Calculated properties

Compound & Symmetry & Case & Method & Remark & Result \\
\hline
WC-type molybdenum mononitride & - & substitutional Sc on the Mo site, 12.5% Sc substitution & DFT-HSE06 & - & mean density of states in a window of roughly ±0.4 eV centred on E_F 0.344 states/eV per atom \\
AlAg2Te3 & Cc & substitutional Cl on the Te site (site 3 of 3), 1/18 substitution & MGGAC & - & mean density of states in a window of roughly ±0.4 eV centred on E_F 0.450 states/eV per atom \\
PdTi3 & Pm-3n & substitutional Hg on the Pd site, 1/8 substitution & rev-vdW-DF2 & - & mean density of states in a window of roughly ±0.4 eV centred on E_F 1.305 states/eV per atom \\
YScGa & P4/nmm & Sm substituting for Y, 1 in 8 & DFT-HSE06 & doubtful: the cells may be in different spin or electronic states, so their differences needn't come from the stated change & mean density of states in a window of roughly ±0.4 eV centred on E_F 0.554 states/eV per atom; total spin moment per cell 14.21 μ_B \\
ScYSe2 & P4/mmm & substitutional Te on the Se site (next to 2 Sc and 4 Y), 1/16 substitution & DFT-HSE06 & - & mean density of states in a window of roughly ±0.4 eV centred on E_F 0.498 states/eV per atom \\
BiPt2Y2 & P4/mbm & neutral Pt-on-Y antisite defect, 30-atom simulation cell & DFT-HSE06 & - & mean density of states in a window of roughly ±0.4 eV centred on E_F 0.360 states/eV per atom \\
Hf3Ir5B2 & P4/mbm & - & r²SCAN+rVV10 & - & mean density of states in a window of roughly ±0.4 eV centred on E_F 0.279 states/eV per atom \\
L10 NiFe & P4/mmm & V substituting for Ni, 25% V & DFT-PBEsol & doubtful & mean density of states in a window of roughly ±0.4 eV centred on E_F 0.980 states/eV per atom; spin polarisation of the electronic states near the Fermi level -22.81 %; total spin moment per cell 9.077 μ_B; highest spin moment of any atom 2.193 μ_B \\
Co3Ru3W2 & P-6m2 & substitutional Mo on the W site (site 2 of 2), 1/6 substitution & TM & - & mean density of states in a window of roughly ±0.4 eV centred on E_F 0.887 states/eV per atom \\
TiZr7N8 & P4/mmm & neutral Zr-site vacancy (site 2 of 3), 32-atom simulation cell & DFT-PBEsol & - & mean density of states in a window of roughly ±0.4 eV centred on E_F 0.341 states/eV per atom \\
PdVZr2N & P4/mmm & - & DFT-r2SCAN & doubtful: the cells may be in different spin or electronic states, so their differences needn't come from the stated change & mean density of states in a window of roughly ±0.4 eV centred on E_F 0.819 states/eV per atom \\
AlZn2Pd3Zr3 & Amm2 & - & r²SCAN+SOC & - & mean density of states in a window of roughly ±0.4 eV centred on E_F 0.610 states/eV per atom \\
Hf3Ge2 & P4/mbm & substitutional Ni on the Hf site (4-fold site), 1/18 substitution & HSE03 & - & mean density of states in a window of roughly ±0.4 eV centred on E_F 0.510 states/eV per atom \\
LaTa2Ir2 & I4/mmm & Ni substituting for Ir, 25% Ni & DFT-PBEsol & - & mean density of states in a window of roughly ±0.4 eV centred on E_F 0.787 states/eV per atom \\
Ni4Hf3Ge2Si2 & C2/m & substitutional In on the Si site, 1/6 substitution & r²SCAN+SOC & - & mean density of states in a window of roughly ±0.4 eV centred on E_F 0.376 states/eV per atom \\
InCu2Ba & R-3m & - & DFT-r2SCAN & - & mean density of states in a window of roughly ±0.4 eV centred on E_F 0.503 states/eV per atom \\
GaCo3Fe2 & C2/m & - & DFT-HSE06 & - & mean density of states in a window of roughly ±0.4 eV centred on E_F 0.322 states/eV per atom; spin polarisation of the electronic states near the Fermi level -27.95 %; highest spin moment of any atom 3.220 μ_B \\
Zn2CuAg & I-4m2 & neutral Zn-site vacancy (site 2 of 2), 36-atom simulation cell & DFT-HSE06 & - & mean density of states in a window of roughly ±0.4 eV centred on E_F 0.212 states/eV per atom \\
Ni2SmSi2 & I4/mmm & - & HSE12s & - & mean density of states in a window of roughly ±0.4 eV centred on E_F 0.518 states/eV per atom; spin polarisation of the electronic states near the Fermi level 56.65 %; highest spin moment of any atom 5.773 μ_B \\
Ga3Al3Ti8 & C2/m & - & vdW-DF2 & - & mean density of states in a window of roughly ±0.4 eV centred on E_F 0.644 states/eV per atom \\
Cr23C6 & Fm-3m & - & MS-B86bl & - & mean density of states in a window of roughly ±0.4 eV centred on E_F 0.783 states/eV per atom \\
A15 Cr3Ge & - & substitutional Pb on the Ge site, 1/8 substitution & HISS & - & mean density of states in a window of roughly ±0.4 eV centred on E_F 0.541 states/eV per atom \\
NiCu3IrTa & R3m & - & LAK & - & mean density of states in a window of roughly ±0.4 eV centred on E_F 0.572 states/eV per atom \\
ZnScY2 & P4mm & - & DFT-r2SCAN & - & mean density of states in a window of roughly ±0.4 eV centred on E_F 1.172 states/eV per atom \\
Sr2Pd3AsP2 & Immm & neutral As interstitial, 32-atom cell & DFT-PBEsol & - & mean density of states in a window of roughly ±0.4 eV centred on E_F 0.352 states/eV per atom \\
Y8SiTe3Se3 & R-3m & - & OFR2 & - & mean density of states in a window of roughly ±0.4 eV centred on E_F 0.464 states/eV per atom \\
AlMoTiN & P-3m1 & substitutional Cl on the N site (next to 6 Mo), 1/8 substitution & HSEsol+SOC & - & mean density of states in a window of roughly ±0.4 eV centred on E_F 0.367 states/eV per atom \\
hexagonal zirconium monophosphide & P6_3/mmc & - & v2-sregTM & - & mean density of states in a window of roughly ±0.4 eV centred on E_F 0.310 states/eV per atom \\
GaZrSc2N & P4/mmm & - & mBEEF & - & mean density of states in a window of roughly ±0.4 eV centred on E_F 0.509 states/eV per atom \\
In2CuNiPd & P3m1 & substitutional Ag on the Pd site (next to 4 Cu, 4 In and 3 Ni), 25% Ag substitution & mBEEF & - & mean density of states in a window of roughly ±0.4 eV centred on E_F 0.455 states/eV per atom \\
TiSnS2Te2 & Imm2 & - & DFT-HSE06 & - & mean density of states in a window of roughly ±0.4 eV centred on E_F 0.151 states/eV per atom \\
Ca2Ni3P4 & P-4m2 & neutral Ni vacancy (site 2 of 3), 36-atom cell & DFT-PBEsol & - & mean density of states in a window of roughly ±0.4 eV centred on E_F 0.481 states/eV per atom \\